Simulation summary

When the (010) surface of MgLa2IrO6 [P21/c] (8.4 Å film) is calculated with r2SCAN, the largest local spin magnetic moment μ_spin is 0.507 μB.

When Ca2Pb4Te3Se3 [Pmmm] is calculated with LDA (remark: doubtful: it includes the strain energy of another functional's geometry), the E_form is -0.8 eV atom⁻¹.

When neutral Cr on the Nb site (next to 5 N) in orthorhombic Nb₄Cr₄CN₃ [Amm2, no. 38] (24-atom cell) is calculated with r2SCAN (remark: doubtful), the spin polarization near the Fermi level is 1.42 %, the total spin moment m_s of the cell is 2.478 μB and the largest local spin magnetic moment μ_spin is 2.400 μB.

When the tetragonal ScZrS (100) surface [P4/nmm, no. 129] (9.0 Å film) is calculated with PBEsol, the DOS near E_F (about ±0.2 eV) is 0.900 states/eV per atom.

When the (110) surface of BaSrIn [F-43m] (14.4 Å film) is calculated with HSE03, the theoretical E_gap is 0.0 eV.

We ran HSE06 on Ti-site Lu in titanium nitride (1 in 16) and found that its substitution energy E_sub is 0.8 eV.

We ran HSE06 on the neutral Fe vacancy in monoclinic YFe₄Ni₈ [C2/m, no. 12] (26-atom cell, from the pure elements) (remark: doubtful: it includes the strain energy of another functional's geometry) and found that its formation enthalpy is 1.3 eV.

We ran r2SCAN on the (0001) surface of Co3Ga2Al2 [R-3m] (19.2 Å film) and found that its DOS near E_F (about ±0.2 eV) is 0.743 states/eV per atom.

When the cubic Ti₂MoCu (110) surface [Fm3̄m, no. 225] (4.3 Å film) is calculated with rev-vdW-DF2 (remark: doubtful: it includes the strain energy of another functional's geometry), the specific surface energy is 2.2 J m-2.

When MgCd5S2Se4 [R3] is calculated with PBE0, the theoretical largest energy gap near the Fermi level is 2.680 eV and the theoretical occupied-unoccupied gap is 2.680 eV.

When tetragonal ordered Ta₀.₇₅Nb₀.₂₅Ru [P4/mmm, no. 123] is calculated with r2SCAN, the DOS near E_F (about ±0.4 eV) is 0.769 states/eV per atom.

When the neutral Ba vacancy in orthorhombic BaMgLa₂O₅ [Immm, no. 71] (45-atom cell) is calculated with PBEsol, the total spin moment m_s of the cell is 2 μB and the largest local spin magnetic moment μ_spin is 0.108 μB.

When the neutral Hf vacancy in trigonal HfZr₂TaN₄ [P3m1, no. 156] (32-atom cell) is calculated with rev-vdW-DF2, the DOS near E_F (about ±0.4 eV) is 0.252 states/eV per atom.

When the orthorhombic WMo₂Ge₆ (010) surface [Immm, no. 71] (8.2 Å film) is calculated with r2SCAN, the DOS near E_F (about ±0.2 eV) is 0.578 states/eV per atom.

When orthorhombic Nb₄W₂Co₈CuAg [Fmmm, no. 69] is calculated with BEEF-vdW, the DOS near E_F (about ±0.4 eV) is 0.942 states/eV per atom.

When a 2D sheet of copper(II) tetracyanoborate is calculated with PBEsol (remark: doubtful), the theoretical largest energy gap near the Fermi level is 2.966 eV.